DFT results

| compound | symmetry | functional | remark | formation energy [eV/atom] |
|---|---|---|---|---|
| KScTeSe | P1 | r²SCAN+D3(BJ)-ATM | doubtful: it includes the strain energy of another functional's geometry | -1.69 |
| InGa3P2Sb2 | Amm2 | DFT-PBEsol | - | -0.15 |
| In2TeSSe | Cc | DFT (r2SCAN) | - | -0.61 |
| ZnSiS<sub>3</sub> | #148 | SevenNet-l3i5 (machine-learned potential) | - | -0.51 |
| Ga<sub>4</sub>PAs<sub>2</sub>Sb | #115 | DFT (r2SCAN) | - | -0.38 |
| TiTa2VC2 | Pm | PET-OMAD-S (machine-learned potential) | - | -0.64 |
| Ca<sub>2</sub>AgAu<sub>4</sub>Sb<sub>3</sub> | #115 | DFT (r2SCAN) | - | -0.48 |
| Hf<sub>2</sub>ZrSnSe<sub>4</sub>S<sub>4</sub> | #12 | vdW-DF | doubtful: it includes the strain energy of another functional's geometry | -1.25 |
| Ga<sub>2</sub>Al<sub>3</sub>Sb<sub>3</sub>As<sub>2</sub> | #44 | DFT-PBEsol | - | -0.21 |
| Ba<sub>2</sub>PtI | #11 | PET-MAD-S 1.6 (machine-learned potential) | - | -1.39 |
| Ca<sub>2</sub>ZnO<sub>3</sub> | #71 | hybrid DFT (HSE06) | - | -2.45 |
| Mg<sub>2</sub>SnO<sub>4</sub> | #55 | r²SCAN+D3(BJ) | - | -2.52 |
| HfZrMoRh | #99 | MS-B86bl | - | -0.50 |
| K<sub>3</sub>SbTe<sub>4</sub> | #217 | DFT (r2SCAN) | - | -0.82 |
| Zn2SnSiN4 | I-4 | r²SCAN+D3(BJ) | - | -0.55 |
| PoAlGaTe<sub>4</sub> | #82 | BLYP | doubtful: it includes the strain energy of another functional's geometry | -0.33 |
| SrCa2NSb | P4/mmm | hybrid DFT (HSE06) | - | -1.09 |
| Hf<sub>3</sub>Au | #223 | DFT (LDA) | doubtful: it includes the strain energy of another functional's geometry | -0.33 |
| CaYSbS | #160 | hybrid DFT (HSE06) | doubtful: it includes the strain energy of another functional's geometry | -1.72 |
| CuAl<sub>4</sub>Si | #166 | PET-OMat-S (machine-learned potential) | - | -0.05 |
| Sr<sub>2</sub>ZrTiO<sub>6</sub> | #12 | hybrid DFT (HSE06) | - | -3.38 |
| LaRuRh | #74 | PET-OMat-S (machine-learned potential) | - | -0.40 |
| Sc<sub>3</sub>In<sub>3</sub>AlN<sub>7</sub> | #160 | DFT-PBEsol | - | -0.94 |
| Bi2TlO4F | C2/m | r²SCAN+D3(BJ) | - | -1.38 |